Simulation summary

compound & symmetry & functional & remark & ΔE_f [eV per atom] \\
\hline
ordered Hf₀.₅Ti₀.₅N & Pmmn, No. 59 & HSE06 & - & -1.8 \\
Rh-Cu compound Rh₃Cu & P4/mmm, No. 123 & r²SCAN+rVV10 & doubtful: it includes the strain energy of another functional's geometry & 0.0 \\
La₄CSeS₂ & P2/m, No. 10 & PBEsol & - & -1.6 \\
MoCdInF₆ (molybdenum cadmium indium fluoride) & P312, No. 149 & PBEsol & - & -2.0 \\
W-Ru-In compound WRu₃In₂ & P4/mmm, No. 123 & HSE06 & - & -0.1 \\
ZrSc7As4 & I-42m & r²SCAN+SOC & - & -1.1 \\
RbHgBiBr6 & P312 & PBEsol+D3(BJ) & doubtful: it includes the strain energy of another functional's geometry & -1.1 \\
SrBi₂ZrO₆ (strontium bismuth zirconium oxide) & R3̄, No. 148 & PBEsol & - & -2.2 \\